| crystal | space group | theory | remark | enthalpy of mixing ΔH_mix from the R-3m end members ZrVH₄ and HfVH₄ [meV atom⁻¹] |
|---|---|---|---|---|
| HfZrV2H8 | R-3m | DFT (PBE) | doubtful: the cell and its end members may not have kept one structure | 0.060 |